Calculations on a Si dangling bond (backed by three Si) with added NH2 near the interface of SiO2 on Si0.75Ge0.25(001) strained to Si (at a depth of 0.8 Å in the Si0.75Ge0.25 from interface 2) with HISS (remark: one site in one model; shallow levels aren't counted; a lower structure may be missing; its depth differs with its charge) yield a charge state stable throughout the band gap of Si0.75Ge0.25 of 0.00 e.

With DD-r²SCAN, we obtain for the point defect Ga_Zr in monoclinic zirconium(IV) oxide in P2_1/c, #14 (net magnetization 1 μB (q = 0), 0 μB (q = -1)) (remark: the same atoms are lower as another defect; such values missed their lab check) a vertical emission energy for radiative capture of an electron by the defect in charge state 0 of 3.28 eV.

With harmonic transition-state theory on RPBE//rev-vdW-DF2, we obtain for CH3CH2OH(ads) → CH3CH2O(ads) + H(ads) on Ru(0001) at a CH3 precoverage of 5.9 nm⁻² (slab area 1.02 × 10⁻¹⁴ cm² per cell) (remark: any barrier to entering the layer is left out) a log10 of the reactive uptake coefficient at 300 °C, excluding site blocking by the layer of -12.5.

With r²SCAN + transition-state theory, we obtain for H interstitial defect in a low-density amorphous InGaZnO4 network (5.53 g cm⁻³) (168-atom supercell, sample 4) (remark: a learned potential made the glass; not checked against measurements) a proton diffusivity relative to that of the deuteron at 100 °C of 1.2 and a proton diffusivity relative to that of the deuteron at 200 °C of 1.4.

Calculations on the Sb_Si–Se_Si center in elemental silicon (Si) (lowest-energy configuration for each charge state) with HSE06 hybrid DFT yield a relaxation volume of the defect with charge 0 of 14.5 Å3, a formation energy sensitivity to equibiaxial tensile strain in the (001) plane for the defect with charge 0, ∂E_form/∂ε of -111 meV/%, a lowest slope of formation energy vs. tensile strain among defect orientations, uniaxial stress along [110], charge 0 of -79 meV/% and a strain derivative of the defect formation energy for uniaxial stress along [110] (tensile strain positive), charge state 0, maximum over defect orientations of -25 meV/%.

With harmonic transition-state theory on r²SCAN+rVV10//rev-vdW-DF2, we obtain for the loss of one H atom from adsorbed CH3CH2I to the Ir(111) surface, leaving CH2CH2I* and H*, at a fluorine precoverage of 11.6 atoms per nm² (slab area 1.03 × 10⁻¹⁴ cm² per cell) (remark: the same calculation in rev-vdW-DF2 missed its lab check on clean surfaces' barriers) a log10 k_fwd (s⁻¹) at 200 °C of 2.9, a log10 k_fwd (s⁻¹) at 300 °C of 4.3, a log10 k_fwd (s⁻¹) at 400 °C of 5.4 and a log10 of the site-normalized backward rate constant in s⁻¹ at unit coverages, 300 °C of 3.8.

Calculations on the N_As–S_As center in gallium monoarsenide (GaAs) (charge 0, spin 1/2, about Cs symmetry, nucleus: N with 4 Ga at 2.04 to 2.08 Å, part of the defect, 2.08 Å from the atom with the most spin) with HSE06 hybrid DFT (remark: this charge is never the stable one; probably depends on the cell's size) yield a ¹⁴N HFC principal value Aii (lowest in magnitude) of 118 MHz, an intermediate-magnitude principal value of the ¹⁴N hyperfine tensor of 118 MHz, an A(¹⁴N) principal value (largest in magnitude) of 124 MHz and a core-polarization contribution to the ¹⁴N isotropic hyperfine coupling constant of 0.49 MHz.

With HSE06 hybrid DFT, we obtain for Mn on Al's site in α-Al2O3 in R-3c (charge -1, spin 5/2, about C3 symmetry, nucleus: Al with 6 O at 1.83 to 2.02 Å, 2.82 Å from the atom with the most spin, mean of 3 alike) (remark: the isotropic part lacks core polarization) an isotropic component of the aluminum-27 hyperfine interaction of 0.24 MHz and a ²⁷Al dipolar hyperfine coupling b (A∥ = a_iso + 2b) of 0.83 MHz.

With HSE06 on r²SCAN geometries, we obtain for an O atom (bonded to 2 Ga and 1 Zn; 3.19 Å from the defect) at an O vacancy holding one H (charge +1; as H on metal; the missing O was bonded to 2 Ga and 1 Zn; nearest metals Ga at 1.9 Å, Zn at 2.0 Å, Ga at 2.5 Å, Ga at 2.5 Å and Zn at 3.5 Å) in Ga-Zn-O in the amorphous phase (Ga:Zn at. ratio 2:1) (remark: such values missed their lab check; a learned potential made the glass; includes a lasting rearrangement of the glass) a C_Q(¹⁷O) of 4.41 MHz.

With r²SCAN-D4/SMD//B3LYP-D4, we obtain for Mo–O bond breaking mediated by two HF in the MoO3 model compound MoO2(OH)-OMoO2OH in water (with 3 extra waters treated explicitly, 1 mol L⁻¹ preassembled etchant, metal first coordinates the incoming group) (remark: this method missed its lab check; includes the metal's uptake of water; the metal may hold too few waters; forms with a further bridge, which can be much lower, were left out) a relative Gibbs energy of the post-reaction complex (25 °C, separated reactants as zero) of -16.6 kJ/mol.

Calculations on O3 on unterminated Ge(111)-(2×2) adatom/rest-atom surface (coverage 0.60 per nm², reacted: split into O2 (on Ge) and O (on Ge), 1 O-O bond opened) with rev-vdW-DF2//r²SCAN+rVV10 (remark: the same calculation in r2SCAN+rVV10 missed its lab check; other products may be lower) yield a ΔE_ads, reactive, from the gas phase (exothermic < 0) of -5.89 eV.

Calculations on an individual Au atom on an uncovered NiAl(110) substrate with r²SCAN+rVV10 (remark: this method missed its lab check on metal adatoms) yield an Eb of the adatom relative to the free atom (negative = bound) of -3.654 eV.

Calculations on isolated Ir(ads) at step B (triangular microfacet) of Ag(111) with RPBE (remark: the same calculation in r2SCAN+rVV10 missed its lab check on metal adatoms; the adatom is metastable, as it's lower once it enters or rearranges the surface; functionals disagree on its spin) yield an E_ads(step foot) relative to the gas-phase atom (negative = exothermic) of -3.624 eV.

Calculations on an O atom (of a hydroxyl; neighbours Ga at 1.94 Å (which has 5 O), In at 2.09 Å (5 O); H at 0.987 Å; 0.99 Å from the defect) at interstitial H (charge +1; as a hydroxyl; nearest metals Ga at 2.4 Å, Ga at 2.6 Å, In at 2.6 Å, Ga at 2.8 Å and Ga at 2.9 Å) in amorphous mixed oxide of indium, gallium and zinc in the atomic proportions 1:4:1 (broadening of 1 eV, energy axis shifted so the ZnO peak matches experiment) with LAK with a full core hole on r²SCAN geometries (remark: not checked against measurements; a learned potential made the glass; includes a lasting rearrangement of the glass) yield an absolute height of the 1st of 4 peaks in the oxygen K-edge absorption spectrum of 0.59 Mb, an oxygen K-edge photoabsorption cross section at peak 2 of 4 of 0.83 Mb, an O K-edge XAS peak height (absolute cross section, 3rd of 4 peaks) of 1.26 Mb and a maximum cross-section of the 4th of 4 peaks in the O K-edge absorption spectrum of 1.04 Mb.

With r2SCAN meta-GGA, we obtain for a Zn atom (bonded to 3 O; to 4 O without the defect; 2.43 Å from the defect) at an O vacancy holding two H (charge +2; as one H on metal and a hydroxyl; the missing O was bonded to 4 Zn; nearest metals Zn at 1.9 Å, Zn at 2.0 Å, Zn at 2.4 Å, Zn at 2.7 Å and Zn at 3.5 Å) in amorphous Ga-Zn oxide (Ga:Zn = 1:5) (remark: such values missed their lab check; a learned potential made the glass) a ⁶⁷Zn NQCC (C_Q) of 45.6 MHz and an asymmetry parameter η of the electric field gradient tensor of 0.61.

Calculations on a MoSe2 multilayer of 5 layers stacked AbA/CaC/BcB/CaC/AbA from the bottom up (stacking listed bottom to top, anions in uppercase) with rev-vdW-DF2 with spin-orbit coupling (remark: not checked against measurements) yield an absolute Γ-point VBM position (referenced to the vacuum above) of -5.270 eV, a layer-projected weight of the valence band maximum (VBM) on layer 1 from the bottom of 9 %, a layer-projected weight of the valence band maximum (VBM) on layer 2 from the bottom of 27 %, a layer-projected weight of the valence band maximum (VBM) on layer 3 from the bottom of 28 %, a layer-projected weight of the valence band maximum (VBM) on layer 4 from the bottom of 27 % and a layer-projected weight of the valence band maximum (VBM) on layer 5 from the bottom of 9 %.

Calculations on Cs single atom + 2 V_Se2 (adjacent columns) in free-standing 1H-MoSe2 monolayer with HSE06+rVV10 on r²SCAN+rVV10 geometries (remark: not checked against measurements) yield an Eb for penetration through the sheet, from the landing site of 2.24 eV.

Calculations on a surface Si atom (bonded to 3 Ge, and to Al of the adsorbate; level with the adsorbate-free surface's top heavy atom) beside the adsorbed product of the step Si-H* + AlMe3 → Si-AlMe2* + CH4 on Si0.5Ge0.5(100)(2×1) surface with one hydrogen atom bonded to each end of every dimer (adsorbed at a surface density of 0.82 × 10¹⁴ per cm²) with r²SCAN ΔSCF on r²SCAN+rVV10 geometries (remark: its lab check passed, but had no case like this; one random arrangement of the alloy; the product may have lower forms) yield a BE(Si 2p3/2) relative to E_vac of the surface prior to adsorption (single-line experimental calibration) of 103.68 eV, a XPS chemical shift of Si 2p3/2 from the substrate component of -0.28 eV, a ΔBE_initial(Si 2p3/2) vs. substrate peak of -0.32 eV and a final-state term of ΔEB(Si 2p3/2) relative to the substrate peak of 0.04 eV.

With PBE0-D3(BJ)/SMD//B3LYP-D4, we obtain for the oxidative attack of H2O2 on the Si–Si bond of SiF3–SiH2F (a cluster representing silicon) in water (3 additional explicit water molecules, 1 M etchant, stepwise oxidation) (remark: this method missed its lab check; the change with temperature is unreliable) a base-10 logarithm of the per-bond Eyring rate in s⁻¹ at 80 °C and an etchant concentration of 1 mol L⁻¹ of 7.3.

Calculations on the point defect C_Al in aluminium nitride (AlN) (net magnetization 1 μB (q = +2), 0 μB (q = +1)) with r2SCAN meta-GGA (remark: one charge would lose its carrier to a band; such energies were too low in their lab check) yield a vertical emission energy for radiative capture of an electron by the defect in charge state +2 of 3.76 eV and a vertical photoionization energy for hole emission from charge state +2 of 1.14 eV.

Calculations on As at the [1-10] Σ19 (116) symmetric tilt grain boundary in bcc Mo (one solute per 0.61 nm² of GB, occupying the most loosely packed Mo site) with r2SCAN meta-GGA (remark: this method missed its lab check) yield a solute binding energy relative to a substitutional site in bulk Mo, negative if bound of -0.74 eV.

With binary-encounter-Bethe (BEB) theory on G0W0 levels//ωB97X-D3(BJ), we obtain for gaseous Si(CF3)Cl2 (name: dichloro(trifluoromethyl)silicon) (remark: not checked against measurements) a total electron-impact ionization cross section at 70 eV of 13.7 Å², a total electron-impact ionization cross section at 100 eV of 13.8 Å², a total electron-impact ionization cross section at 200 eV of 11.5 Å², a total electron-impact ionization cross section at 500 eV of 7.04 Å² and a total electron-impact ionization cross section at 1000 eV of 4.35 Å².

Calculations on a Si dangling bond (backed by two Si and one O) near the interface of SiO2 on Si(001) (1.2 Å into the Si from interface 1, total charge +1, reaction: Si-H + H on an anion → bare Si + H2) with r²SCAN + transition-state theory with a kT/h prefactor (remark: one path at one site in one model; the reactants have a lower arrangement; the same calculation in HSE06 missed its lab check) yield a common logarithm of the forward rate coefficient in s⁻¹, with zero-point correction, at 125 °C of 5.4 and a common logarithm of the forward rate coefficient in s⁻¹, with zero-point correction, at 400 °C of 8.7.

Calculations on the point defect Ti_B in zinc-blende boron nitride (lowest-energy configuration for each charge state) with r2SCAN meta-GGA (remark: not checked against measurements) yield a trap level Et − Ev (0/1-) of 4.80 eV, a d(ET − EV)/dp, 0/-1 level of 7 meV/GPa and a pressure coefficient of EC − ε(0/-1) of -4 meV/GPa.